First-principles data

Compound & Space group & Case & Method & Remark & Result \\
\hline
Al & - & diffusion of Al-site Au via Al vacancies, path: the lowest for long-range travel & r2SCAN meta-GGA & a rival form or path lies close; the same calculation in PBEsol missed its lab check & lowest principal value of the elastic dipole difference, saddle point minus orientation-averaged ground state (positive = expansive) 0.6 eV; middle principal value of the elastic dipole difference between the transition state and the orientational average of the ground state, positive for expansion 1.2 eV; max. principal value of the migration dipole tensor, transition state minus orientational average of the ground state (> 0 for expansion) 5.5 eV \\
amorphous InGaZnO_x (In/Ga/Zn molar ratio 2/1/3) & - & O atom (bonded to 2 In and 2 Zn at 1.94 to 2.24 Å), defect-free, quenched sample 4 & HSE06 on r2SCAN geometries & such values missed their lab check; a learned potential made the glass & ¹⁷O C_Q 2.35 MHz \\
HfF$_4$(100) facet & - & ligand transfer F* + AlCl(CH3)2 → CH3* + AlFCl(CH3), which hands CH3 to a top Hf atom (originally bonded to 6 F; already with 2 CH3 in place of as many F), 1.52 nm² cell & HSE06-D3(BJ)//r2SCAN+rVV10 & not checked against measurements; other bonds change too & E(adsorbed products) − E(separated reactants) -0.52 eV \\
additional Ar atom in a-MoN & - & in one cell, at the most stable site, with nearby atoms Mo 2.82, Mo 2.86, N 2.92, N 2.96, N 3.10, N 3.21, N 3.23, Mo 3.31, Mo 3.35, Mo 3.39, Mo 3.43 Å away & r2SCAN meta-GGA & a most stable site has a host atom moved to another place, and a lower one may have been missed; a learned potential made the glass & Ar vibrational frequency (frozen host, lowest of three modes) 77 cm-1; Ar vibrational frequency (host atoms fixed, middle of three modes) 144 cm-1; highest of the three Ar vibrational frequencies with host atoms fixed 207 cm-1 \\
bare rutile TiO2(110) & - & ordered monolayer of the alcohol C12H26O (R-OH → RO* + H*, R = dodecyl, H* on a surface anion), 5.23 molecules per nm², 2 per cell & BEEF-vdW on rev-vdW-DF2 geometries & not checked against measurements; sensitive to the slab's thickness; not every molecule is bonded to the surface; protons moved, so the layer isn't quite the equation's product & average reaction energy per adsorbate (uncoated surface and gas as reference, negative = favourable) -1.35 eV \\
Si2N2O & Cmc21 & C on N's site next to O on N's site, charge +1, spin 1/2, about C1 symmetry, nucleus: Si with 1 O at 1.61 Å, 2 N at 1.72 to 1.73 Å and 1 C at 1.81 Å, 1.81 Å from the atom with the most spin & HSE06 hybrid DFT & - & integrated spin magnetization in the atom's Voronoi volume 0.012 electrons; N$_s$↑ − N$_s$↓ in the atom's PAW sphere -0.004 electrons; local p-channel spin population (PAW-sphere projection) -0.006 electrons; d-projected spin magnetization within the atom's PAW sphere 0.007 electrons \\
the reaction Co(CO)4* → Co(CO)3* + CO* on Co/Si-terminated CoSi(100) precovered with 13.7 Si per nm² & - & 1.17 nm² cell & harmonic transition-state theory on rev-vdW-DF2 & this method missed its lab check on clean surfaces' barriers; the saddle has no imaginary mode on a rigid slab; the surface itself rearranges; may be too fast, as any rise to the separated fragments isn't counted & common logarithm of the reaction probability per molecule striking the surface from the gas at 300 °C 0.0 \\
AlAs (F-43m) at 6.25% Ge occupancy of the As site (1.4×10²¹ Ge atoms per cm³) & - & periodic array of neutral dopants, at the undoped r2SCAN lattice, no spin-orbit coupling & HSE06 on r2SCAN geometries & this method missed its lab check & computed change in E$_g$ on adding as many holes to the undoped host in jellium 0.020 eV; optical effective mass m*$_{opt}$ of the dopant-free host with as many holes and a uniform neutralizing background 0.554 m0; bare plasma energy of the undoped host with the same number of holes in jellium 1.84 eV \\
O vacancy with 2 N in place of 2 O beside it near the interface of Al2O3 on Si(001) & - & 0.2 Å into the amorphous Al2O3 from interface 1, the upper (001) face of Si against Al2O3 & HISS & one site in one model; includes a wider rearrangement of the stack; not checked against measurements & passivation reaction energy (negative = exothermic) with N$_2$ and O$_2$ molecules as reservoirs, E$_F$ at mid-gap of Si 8.37 eV \\
Pt_S defect in a free-standing 1T-SnS$_2$ monolayer & - & - & HSE06 hybrid DFT & such sites, shapes and spins missed their lab check & total spin magnetisation (q = 0) 0.0 μB; shortest Pt–Sn interatomic distance at charge 0 2.60 Å; Bader charge of Pt for the defect in charge state 0 -0.65 e; total spin magnetisation (q = -1) 1 μB; shortest Pt–S interatomic distance at charge -1 2.42 Å; Bader charge of Pt for the defect in charge state -1 -0.44 e \\
NbSi$_2$ & P6$_2$22, hexagonal & Re-on-Nb substitution & optB86b-vdW on r2SCAN geometries & not checked against measurements & solution energy of Re relative to bulk Re and bulk Nb 0.93 eV \\
GaN & - & complex of a N interstitial and a Sc-on-Ga substitution, charge +2, spin 1/2, about Cs symmetry, nucleus: Ga with 4 N at 1.91 to 2.01 Å, 4.54 Å from the atom with the most spin, mean of 2 alike & DD-PBE0 on HSE06 geometries & - & integrated spin magnetization in the atom's Voronoi volume 0.002 electrons \\
MoCl$_5$* dissociation into MoCl$_4$* and Cl* on the Si-terminated (112) surface of tetragonal MoSi$_2$ with 19.4 preadsorbed Mo atoms per nm² & - & 1.24 nm² cell & optB88-vdW//rev-vdW-DF2 & this method puts whole depositions too far uphill; the surface itself rearranges; the layer rearranges into a lower form than its reference; an adsorbed state may be short-lived; it may split as it lands & ΔE$_r$ (each adsorbed species calculated separately) -1.68 eV \\
clean Ni(111) & - & etch step NF3(g) → 2 F (each on 3 Ni) + NF (on 3 Ni) (NF3 breaking its N-F bond), 0.83 nm² cell & transition-state theory on rev-vdW-DF2//r2SCAN+rVV10 & not checked against measurements & log10 of the reaction rate per free site (s⁻¹) from the gas at 1 Torr and 250 °C 4.1; log10 of the reaction rate per free site (s⁻¹) from the gas at 1 Torr and 600 °C 3.5 \\
ZrSi$_2$ & Cmcm, orthorhombic & Au diffusion by exchange with a vacancy, on Zr's site, paired with a vacancy of Zr, axes c < a < b & r2SCAN meta-GGA & this method missed its lab check & extrinsic diffusion activation energy (fixed vacancy concentration) 3.42 eV \\
W & Im$\bar{3}$m, cubic & ordered alloy with lanthanum at a site fraction x = 1/16 on the tungsten sublattice, neutral W15La cell of symmetry Pm-3m, in tension along [100], other stresses relaxed & r2SCAN meta-GGA & - & strain energy at 15% tensile strain 268.4 meV/atom \\
Pd2Si & P-62m & Ir on Si's site, the lowest of the inequivalent sites, rich limits set by the pure elements or spontaneous vacancies, ignoring other compounds & r2SCAN meta-GGA & not checked against measurements & dissolution energy of Ir from bulk Ir (Pd-rich) 0.86 eV; dissolution energy of Ir from bulk Ir (Si-rich) 2.94 eV \\
a 3-atom Ir cluster on bare monoclinic ZrO2(-111) & - & unreacted with the surface & r2SCAN+rVV10 & this method missed its lab check; rests on an intact structure that is metastable against reacting with the surface & E(heaped or upright) − E(flat-lying) -0.67 eV \\
gaseous Mg(CF3)2 & - & name: bis(trifluoromethyl)magnesium & binary-encounter-Bethe (BEB) theory on G0W0 levels//ωB97X-D3(BJ) & not checked against measurements & total electron-impact ionization cross section at 100 eV 12.5 Å²; total electron-impact ionization cross section at 200 eV 11.4 Å²; total electron-impact ionization cross section at 500 eV 7.48 Å²; total electron-impact ionization cross section at 1000 eV 4.75 Å² \\
3C-SiC & - & Ni-on-C substitution, charge +2, Ni relaxed off the site, like an interstitial beside a vacancy & PBEsol (partly with r2SCAN force constants) + T-matrix & not checked against measurements; the defect's scattering is probably a little low; a charged defect's resonance can depend on the cell's size; from a small supercell, whose images affect the defect strongly & lowest resonance frequency of phonon scattering from scattering phase shifts, sharp and broad resonances alike 3.5 THz \\
cubic diamond (C) & - & Be on a lattice site, charge 0, spin 1, about Cs symmetry, nucleus: C with 4 C at 1.53 to 1.55 Å, 2.41 Å from the atom with the most spin, mean of 6 alike & HSE06 hybrid DFT & - & ¹³C hyperfine tensor eigenvalue with the smallest absolute value 6.65 MHz; ¹³C hyperfine principal value A$_2$ (intermediate in magnitude) 6.84 MHz; ¹³C hyperfine tensor eigenvalue with the largest absolute value 15.0 MHz; core-polarization contribution to the ¹³C isotropic hyperfine coupling constant -2.84 MHz \\
regular Si-O bond near the interface of amorphous SiO$_2$ on β-Ga$_2$O$_3$($\bar{2}$01) & - & 1.7 Å into the amorphous SiO2 from interface 1, total charge 0, reaction: Si-O + H2O → Si-OH + H-O & r2SCAN + transition-state theory with a kT/h prefactor & one path at one site in one model; the bonds that change differ from those named; not checked against measurements & common logarithm of the zero-point-corrected back-reaction rate in s⁻¹ at 125 °C -2.0; common logarithm of the zero-point-corrected back-reaction rate in s⁻¹ at 400 °C 4.3 \\
glassy Ga$_2$O$_3$ & - & O atom (bonded to 3 Ga; 3.15 Å from the defect) at interstitial H (charge +1; as a hydroxyl; nearest metals Ga at 2.4 Å, Ga at 2.5 Å, Ga at 3.0 Å, Ga at 3.1 Å and Ga at 3.2 Å) & r2SCAN meta-GGA & such values missed their lab check; a learned potential made the glass & ¹⁷O C_Q 4.71 MHz; EFG tensor asymmetry 0.82 \\
W at the Σ17 (530)[001] symmetric tilt grain boundary in bcc Mo & - & 1.15 solute atoms per nm² & RPBE & the same calculation in r2SCAN missed its lab check; the solute's site lies off the boundary plane & impurity segregation energy at its preferred segregation site, relative to its preferred site in bulk molybdenum (negative if bound) 0.03 eV \\
a single Au adatom on monolayer 1T-HfSe2 & - & - & rev-vdW-DF2 & the same calculation in r2SCAN+rVV10 missed its lab check on barriers & adatom migration barrier for hopping in the most favorable direction 0.155 eV \\
HfZrO4 & Pc & N on O's site next to Ta on Hf's site, polar orthorhombic phase, Hf and Zr in alternate (001) planes, charge +1, spin 1/2, on the O site with 2 Hf and 1 Zr at a mean 2.11 Å, about C1 symmetry & PBEsol on HSE06 geometries & this charge is never the stable one & total spin population on the Hf atoms 0.00 electrons; total spin population on the N atoms 0.73 electrons; total spin population on the O atoms 0.28 electrons; total spin population on the Ta atoms -0.01 electrons; total spin population on the Zr atoms -0.01 electrons \\
SiH$_3$F(ads) on the mixed Ni–Si termination of NiSi(010) (unit cell edges b < a < c) & - & - & rev-vdW-DF2 & this method missed its lab check & energy of adsorption (negative = exothermic) -0.90 eV; formation energy taking HF(g), SiH$_4$(g) and H$_2$(g) as reference states -2.00 eV \\
pristine rutile SnO$_2$(110) after substitution of 2 F for each of 7.0 O/nm² & - & 1.29 nm² cell & r2SCAN+rVV10 & a rebuilt layer, which a real surface needn't reach; sensitive to the slab's thickness & surface-modification-induced change in vacuum level relative to the electrostatic potential at the slab center 2.05 eV \\
Ni$_3$Si & Pm$\bar{3}$m, cubic & Nb diffusion by exchange with a vacancy, on Ni's site, paired with a vacancy of Ni & RPBE on r2SCAN geometries & not checked against measurements & vacancy–solute binding energy, positive for attraction 0.34 eV \\
regular Hf-O bond near the HfO$_2$(100) (orthorhombic)/SiO$_2$ (amorphous) interface & - & 0.6 Å into the orthorhombic HfO2 from interface 1, total charge 0, reaction: Hf-O + H2O → Hf-OH + H-O & HISS & one path at one site in one model; a route with other bond changes is lower; not checked against measurements & forward activation energy 0.95 eV; energy of the transition state relative to the final state 0.89 eV \\
corundum (Al$_2$O$_3$) & - & complex of an Al-site vacancy and a C-on-Al substitution, charge +1, spin 3/2, about C1 symmetry, nucleus: O with 3 Al at 1.87 to 1.94 Å, 9.38 Å from the atom with the most spin, mean of 2 alike & PBEsol on HSE06 geometries & a state with opposed spins is lower; the ground state is unsure & isotropic ¹⁷O HFCC -8.27 MHz; axial component of the ¹⁷O hyperfine tensor, (A∥ − A$_{iso}$)/2 -28.8 MHz; ¹⁷O quadrupole coupling constant -8.22 MHz; integrated spin magnetization in the atom's Voronoi volume 0.563 electrons \\
the aqueous cleavage of the Si-H bond of Si-H at a corner of a ten-atom cage cut from silicon and capped with H, as on a (111) face (a cluster model of silicon) by OH⁻ with N(CH3)4⁺ & - & 3 further explicit waters, etchant at 1 mol/L, its parts already together, associative path & PBE0-D3(BJ)/SMD//B3LYP-D4 & this method missed its lab check; the change with temperature is unreliable & base-10 logarithm of the per-bond Eyring rate in s⁻¹ at 80 °C and a pre-associated etchant concentration of 1 mol L⁻¹ 1.3 \\